First-principles data

With r²SCAN+rVV10, we obtain for Ge2Sb2Te5(0001) covered by cubic ZnS(111)A, coincidence cell 2 a work of interfacial separation of 0.325 J m⁻², a closest atomic contact across the interface of 3.07 Å and an interface dipole of 0.225 eV.